First-principles data

When Zr2V3Rh (space group R-3m, rhombohedral) is calculated with r2SCAN, the spectral extent of optical hyperbolicity is 0.00 eV and the average interband dielectric loss factor ε″ over the 800–2500 nm band is 60.

We ran r2SCAN on D023 MnPd3 (space group I4/mmm) and found that its spectral extent of optical hyperbolicity is 0.00 eV and its average interband dielectric loss factor ε″ over the 800–2500 nm band is 49.

We ran r2SCAN on Nb5Cu (space group Cmmm, orthorhombic) and found that its spectral extent of optical hyperbolicity is 0.00 eV and its average interband dielectric loss factor ε″ over the 800–2500 nm band is 63.

We ran r2SCAN on CrMnNi4Sn2 (space group R-3m, rhombohedral) and found that its spectral extent of optical hyperbolicity is 0.00 eV and its average interband dielectric loss factor ε″ over the 800–2500 nm band is 23.

When La3Ag9Ga2 (space group Immm) is calculated with r2SCAN, the spectral extent of optical hyperbolicity is 0.00 eV and the average interband dielectric loss factor ε″ over the 800–2500 nm band is 50.

When LaRhPdSn2 (space group P4/nmm, tetragonal) is calculated with r2SCAN, the spectral extent of optical hyperbolicity is 0.00 eV and the average interband dielectric loss factor ε″ over the 800–2500 nm band is 30.

We ran r2SCAN on LaPd2Sn2 (space group C2/m, monoclinic) and found that its spectral extent of optical hyperbolicity is 0.00 eV and its average interband dielectric loss factor ε″ over the 800–2500 nm band is 24.

We ran r2SCAN on SrPd2GaAl (space group P4/nmm) and found that its spectral extent of optical hyperbolicity is 0.00 eV and its average interband dielectric loss factor ε″ over the 800–2500 nm band is 44.

When LaYPd4Ge2 (space group P-6m2, hexagonal) is calculated with r2SCAN, the spectral extent of optical hyperbolicity is 0.00 eV and the average interband dielectric loss factor ε″ over the 800–2500 nm band is 15.

When Ba2Ag3In6 (space group P-62m, hexagonal) is calculated with r2SCAN, the spectral extent of optical hyperbolicity is 0.00 eV and the average interband dielectric loss factor ε″ over the 800–2500 nm band is 48.

When FeCo2Al4 (space group I4/mmm, tetragonal) is calculated with r2SCAN, the spectral extent of optical hyperbolicity is 0.00 eV and the average interband dielectric loss factor ε″ over the 800–2500 nm band is 40.

We ran r2SCAN on BaCaMg2Ag4 (space group R-3m, rhombohedral) and found that its spectral extent of optical hyperbolicity is 0.00 eV and its average interband dielectric loss factor ε″ over the 800–2500 nm band is 28.

When Mg5Ag6Sn (space group Cmmm, orthorhombic) is calculated with r2SCAN, the spectral extent of optical hyperbolicity is 0.00 eV and the average interband dielectric loss factor ε″ over the 800–2500 nm band is 42.

We ran r2SCAN on Rh4Pb5 (space group Fmmm, orthorhombic) and found that its spectral extent of optical hyperbolicity is 0.00 eV and its average interband dielectric loss factor ε″ over the 800–2500 nm band is 45.

When Y3Pt2Au (space group P4/mmm, tetragonal) is calculated with r2SCAN, the spectral extent of optical hyperbolicity is 0.00 eV and the average interband dielectric loss factor ε″ over the 800–2500 nm band is 17.

We ran r2SCAN on Ca2Pd6P3 (space group P-62m, hexagonal) and found that its spectral extent of optical hyperbolicity is 0.00 eV and its average interband dielectric loss factor ε″ over the 800–2500 nm band is 30.

We ran r2SCAN on CaAg3In3 (space group Pmmn, orthorhombic) and found that its spectral extent of optical hyperbolicity is 0.00 eV and its average interband dielectric loss factor ε″ over the 800–2500 nm band is 56.

When Ca3Au8Al3 (space group C2/m, monoclinic) is calculated with r2SCAN, the spectral extent of optical hyperbolicity is 0.00 eV and the average interband dielectric loss factor ε″ over the 800–2500 nm band is 51.

When BaAg6Bi2 (space group P4/mmm, tetragonal) is calculated with r2SCAN+rVV10, the spectral extent of optical hyperbolicity is 0.00 eV and the average interband dielectric loss factor ε″ over the 800–2500 nm band is 24.

We ran r2SCAN on Sm9Ga4 (space group I4/m, tetragonal) and found that its spectral extent of optical hyperbolicity is 0.00 eV and its average interband dielectric loss factor ε″ over the 800–2500 nm band is 33.

When MgPt4Ga2Al (space group R-3m) is calculated with r2SCAN, the spectral extent of optical hyperbolicity is 0.00 eV and the average interband dielectric loss factor ε″ over the 800–2500 nm band is 39.

We ran r2SCAN on Ca2Au3In4Ge2 (space group Cmmm) and found that its spectral extent of optical hyperbolicity is 0.00 eV and its average interband dielectric loss factor ε″ over the 800–2500 nm band is 32.

When SrRh2GaSi (space group P4/nmm) is calculated with r2SCAN, the spectral extent of optical hyperbolicity is 0.00 eV and the average interband dielectric loss factor ε″ over the 800–2500 nm band is 40.

We ran r2SCAN on Pd2Bi (space group Cmcm) and found that its spectral extent of optical hyperbolicity is 0.00 eV and its average interband dielectric loss factor ε″ over the 800–2500 nm band is 38.

We ran r2SCAN on YAgO (space group P4/nmm, tetragonal) and found that its spectral extent of optical hyperbolicity is 1.06 eV and its average interband dielectric loss factor ε″ over the 800–2500 nm band is 32.

When Cu2Cd Laves phase (space group P63/mmc, hexagonal) is calculated with r2SCAN, the spectral extent of optical hyperbolicity is 0.00 eV and the average interband dielectric loss factor ε″ over the 800–2500 nm band is 42.

When PdAu2Sn2 (space group C2/c) is calculated with r2SCAN, the spectral extent of optical hyperbolicity is 0.00 eV and the average interband dielectric loss factor ε″ over the 800–2500 nm band is 59.

When Er5Pt3 (space group P63/mcm, hexagonal) is calculated with r2SCAN, the spectral extent of optical hyperbolicity is 0.00 eV and the average interband dielectric loss factor ε″ over the 800–2500 nm band is 44.

We ran r2SCAN on Ca2Au6Ge3 (space group P-62m, hexagonal) and found that its spectral extent of optical hyperbolicity is 0.00 eV and its average interband dielectric loss factor ε″ over the 800–2500 nm band is 37.

When RbZn2F6 (space group P-31m) is calculated with r2SCAN, the spectral extent of optical hyperbolicity is 0.34 eV and the average interband dielectric loss factor ε″ over the 800–2500 nm band is 1.6.

When ScPtP (space group P-6m2) is calculated with r2SCAN, the spectral extent of optical hyperbolicity is 0.00 eV and the average interband dielectric loss factor ε″ over the 800–2500 nm band is 13.

We ran r2SCAN on La2IrZn7 (space group P-4m2, tetragonal) and found that its spectral extent of optical hyperbolicity is 0.00 eV and its average interband dielectric loss factor ε″ over the 800–2500 nm band is 50.